1. β-Si3N4(0001) with 6.0 NH2 and 6.0 NH per nm², reaction N-SiF3* + NH3 → N-SiF2(NH2)* + HF (co-reactant's ligand exchange; following N-H* + SiF4 → N-SiF3* + HF; the grafted Si is bonded to one NH of the surface), 1.50 nm² cell: transition-state theory on rev-vdW-DF2//r²SCAN+rVV10 (remark: r2SCAN+rVV10 missed its lab check on barriers; the products lie above the transition state) log10 of the barrier-crossing rate in s⁻¹ per vacant site from the gas phase at 100 °C and 1 Torr -2.3, log10 of the barrier-crossing rate in s⁻¹ per vacant site from the gas phase at 200 °C and 1 Torr -1.6, log10 of the barrier-crossing rate in s⁻¹ per vacant site from the gas phase at 300 °C and 1 Torr -1.1, log10 of the barrier-crossing rate in s⁻¹ per vacant site from the gas phase at 400 °C and 1 Torr -0.7, log10(kf/s⁻¹) at 100 °C starting from the adsorbed pre-reaction complex 4.3, log10(kf/s⁻¹) at 200 °C starting from the adsorbed pre-reaction complex 6.1
2. SiO2(101) (α-cristobalite, 4.9 single silanols/nm²), reaction Zr-O-H* + InMe3 → Zr-O-InMe2* + CH4 (next cycle's ligand exchange; following O-H* + ZrCl4 → O-ZrCl3* + HCl and then O-ZrCl3* + H2O → O-ZrCl2(OH)* + HCl and then O-ZrCl2(OH)* + H2O → O-ZrCl(OH)2* + HCl and then O-ZrCl(OH)2* + H2O → O-Zr(OH)3* + HCl; the grafted Zr is bonded to one O and one OH of the surface), 1.63 nm² supercell: transition-state theory on RPBE//r²SCAN+rVV10 (remark: r2SCAN+rVV10 missed its lab check on barriers) log10 of the barrier-crossing rate in s⁻¹ per vacant site from the gas phase at 100 °C and 1 Torr -11.7, log10 of the barrier-crossing rate in s⁻¹ per vacant site from the gas phase at 200 °C and 1 Torr -9.4, log10 of the barrier-crossing rate in s⁻¹ per vacant site from the gas phase at 300 °C and 1 Torr -7.9, log10 of the barrier-crossing rate in s⁻¹ per vacant site from the gas phase at 400 °C and 1 Torr -6.8
3. H-saturated 3C-SiC(001) (2×1) surface, reaction NH3(g) + H* → NH2* + H2(g) (exchange with a surface group; the two bonds swap partners) at a surface Si atom, 1.52 nm² surface cell: transition-state theory on ωB97M-V//r²SCAN+rVV10 (remark: not checked against measurements) log10 r (r in s⁻¹ per free site), from the gas phase at 1 Torr and 1100 °C -3.5, log10 r (r in s⁻¹ per free site), from the gas phase at 1 Torr and 1350 °C -2.6, log10 r (r in s⁻¹ per free site), from the gas phase at 1 Torr and 1600 °C -1.9
4. H-terminated InN(0001) apart from the reaction site, reaction SiH2Cl2(g) + NH2* → NH(SiH2Cl)* + HCl(g) (exchange with a surface group; the two bonds swap partners) at a surface In atom, H coverage of 3/4 monolayer, adjacent In-H group, surface supercell of 1.30 nm²: transition-state theory on RPBE//r²SCAN+rVV10 (remark: not checked against measurements; a higher saddle may lie on the way; the saddle may be that of another motion; the surface rearranged as it relaxed) log10 r (r in s⁻¹ per free site), from the gas phase at 1 Torr and 400 °C -2.2, log10 r (r in s⁻¹ per free site), from the gas phase at 1 Torr and 550 °C -1.3, log10 r (r in s⁻¹ per free site), from the gas phase at 1 Torr and 700 °C -0.6, decadic logarithm of the kinetic constant in 1/s for an intermediate crossing the barrier at 400 °C 2.5, decadic logarithm of the kinetic constant in 1/s for an intermediate crossing the barrier at 550 °C 4.6, decadic logarithm of the kinetic constant in 1/s for an intermediate crossing the barrier at 700 °C 6.1
5. otherwise H-covered Ge(001)-2×1, reaction Ge2H6(g) → GeH3* + GeH3* (dissociative adsorption; GeH3 goes to the Ge atom and GeH3 to the Ga atom) at the two atoms of one dimer (bare Ge and bare Ga), 2.56 nm² cell: transition-state theory on HSE06-D3(BJ)//r²SCAN+rVV10 (remark: r2SCAN+rVV10 missed its lab check on barriers) log10 r (r in s⁻¹ per free site), from the gas phase at 1 Torr and 300 °C 0.9, log10 r (r in s⁻¹ per free site), from the gas phase at 1 Torr and 400 °C 1.1, log10 r (r in s⁻¹ per free site), from the gas phase at 1 Torr and 500 °C 1.2, lg(k/s⁻¹), adsorbed state → TS, at 300 °C 5.9, lg(k/s⁻¹), adsorbed state → TS, at 400 °C 7.0, lg(k/s⁻¹), adsorbed state → TS, at 500 °C 7.7
6. hydroxylated anatase TiO2(001), OH_t density = 4.7 nm⁻² (t = terminal), reaction O-H* + TiI4 → O-TiI3* + HI (first ligand exchange), 1.28 nm² surface cell: transition-state theory on r²SCAN+rVV10 (remark: this method missed its lab check on barriers; a lower path may exist; the products lie above the transition state; the saddle may be that of another motion) log10 r (r in s⁻¹ per free site), from the gas phase at 1 Torr and 200 °C 3.8, log10 r (r in s⁻¹ per free site), from the gas phase at 1 Torr and 300 °C 3.1, log10 r (r in s⁻¹ per free site), from the gas phase at 1 Torr and 400 °C 2.7, decadic logarithm of the kinetic constant in 1/s for an intermediate crossing the barrier at 100 °C -0.8, decadic logarithm of the kinetic constant in 1/s for an intermediate crossing the barrier at 200 °C 2.2, decadic logarithm of the kinetic constant in 1/s for an intermediate crossing the barrier at 300 °C 4.2
7. F-terminated α-Al2O3(0001) (10.2 F/nm²), ligand transfer F* + HI → I* + HF, which hands I to a top Al atom (originally bonded to 2 O and 2 F), 1.37 nm² surface cell: transition-state theory on rev-vdW-DF2//r²SCAN+rVV10 (remark: r2SCAN+rVV10 missed its lab check on barriers; a lower path may exist; the products lie above the transition state; the starting site has a lower form) log10 r (r in s⁻¹ per free site) from the gas phase at 1 Torr, 150 °C -0.1, log10 r (r in s⁻¹ per free site) from the gas phase at 1 Torr, 250 °C 0.4, log10 r (r in s⁻¹ per free site) from the gas phase at 1 Torr, 350 °C 0.8, log10 of the rate coefficient in s⁻¹ for crossing the activation barrier from the adsorbed state, 150 °C 7.7, log10 of the rate coefficient in s⁻¹ for crossing the activation barrier from the adsorbed state, 250 °C 8.6, log10 of the rate coefficient in s⁻¹ for crossing the activation barrier from the adsorbed state, 350 °C 9.2
8. H-covered Ge(001)-2×1, reaction SnH4(g) + H* → SnH3* + H2(g) (exchange with a surface group; the two bonds swap partners) at a surface Ge atom, 2.56 nm² cell: transition-state theory on RPBE//r²SCAN+rVV10 (remark: not checked against measurements) log10 r (r in s⁻¹ per free site), from the gas phase at 1 Torr and 300 °C -12.9, log10 r (r in s⁻¹ per free site), from the gas phase at 1 Torr and 400 °C -10.5, log10 r (r in s⁻¹ per free site), from the gas phase at 1 Torr and 500 °C -8.8
9. Cl-terminated Si0.5Ge0.5(100)-(2×1) with one Cl per dimer atom, etch step (*Ge)2SiCl2 + H(g) → (*Ge)SiHCl2 + *Ge• (H• breaking the Si-Ge back bond, from the Si side; once the site has reacted with 1 Cl2), initial bond lengths of one Si at the site: Si–Cl 2.03, 2.09 Å and Si–Ge 2.37, 2.43 Å, 2.43 Å bond cleaved, 1.22 nm² cell: transition-state theory on RPBE//r²SCAN+rVV10 (remark: r2SCAN+rVV10 missed its lab check on barriers; a lower path may exist; for an etchant aimed at that atom, though a free one may go elsewhere; includes the strain of a crowded layer; one random arrangement of the alloy; semilocal DFT tends to lower or remove radicals' barriers; the saddle may be that of another motion) log₁₀ of the barrier-crossing rate (s⁻¹ per free site) from the gas phase at 25 °C and 1 Torr -0.2, log₁₀ of the barrier-crossing rate (s⁻¹ per free site) from the gas phase at 250 °C and 1 Torr 2.1, log₁₀ of the barrier-crossing rate (s⁻¹ per free site) from the gas phase at 600 °C and 1 Torr 3.3
10. fluorinated monoclinic HfO2(-111), with 18.3 F per nm², ligand transfer F* + AlCl2(CH3) → Cl* + AlFCl(CH3), which hands Cl to a top Hf atom (originally bonded to 5 F and 3 O), 1.31 nm² cell: transition-state theory on RPBE//r²SCAN+rVV10 (remark: r2SCAN+rVV10 missed its lab check on barriers; a higher saddle may lie on the way; a lower path may exist; other bonds change too; the barrier may be largely the molecule's release from another site; the products lie above the transition state; the starting site has a lower form; the surface is metastable, as it has a lower form; this method's largest rise lies between other states) log10 r (r in s⁻¹ per free site) from the gas phase at 1 Torr, 150 °C -24.4, log10 r (r in s⁻¹ per free site) from the gas phase at 1 Torr, 250 °C -19.9, log10 r (r in s⁻¹ per free site) from the gas phase at 1 Torr, 350 °C -16.7
11. H-covered 2×2 AlN(0001) with adsorbed N adatoms, reaction CH3(g) + H* → CH4(g) (abstraction by a radical) at a surface N adatom, 1.00 nm² surface cell: transition-state theory on r²SCAN+rVV10 (remark: this method missed its lab check on barriers; a higher saddle may lie on the way; the barrier may be largely the molecule's release from another site) log10 r (r in s⁻¹ per free site), from the gas phase at 1 Torr and 1100 °C 2.3, log10 r (r in s⁻¹ per free site), from the gas phase at 1 Torr and 1350 °C 2.7, log10 r (r in s⁻¹ per free site), from the gas phase at 1 Torr and 1600 °C 3.0
12. clean (110) facet of In0.5Ga0.5As, etch step CH3F(g) → CH3 (on 1 As) + F (on 1 Ga) (CH3F breaking its C-F bond), 1.46 nm² surface cell: transition-state theory on rev-vdW-DF2//r²SCAN+rVV10 (remark: not checked against measurements; the alloy is an ordered stand-in) log₁₀ of the barrier-crossing rate (s⁻¹ per free site) from the gas phase at 25 °C and 1 Torr -3.3, log₁₀ of the barrier-crossing rate (s⁻¹ per free site) from the gas phase at 250 °C and 1 Torr -1.2, log₁₀ of the barrier-crossing rate (s⁻¹ per free site) from the gas phase at 600 °C and 1 Torr 0.2, log₁₀[k(25 °C)/s⁻¹] for reaction from the adsorbed complex 0.4, log₁₀[k(250 °C)/s⁻¹] for reaction from the adsorbed complex 4.7, log₁₀[k(600 °C)/s⁻¹] for reaction from the adsorbed complex 7.1